NiSi in Pnma, orthorhombic, anti-site disordering, long-range order parameter S = 0.90, with 1 fully ordered and 0 fully disordered
functional: DFT-PBEsol
typical nearest-neighbour Ni–Ni separation: 2.60 angstrom
typical interatomic distance from nickel to the closest silicon atom: 2.27 angstrom
typical nearest-neighbour Si–Si separation: 2.60 angstrom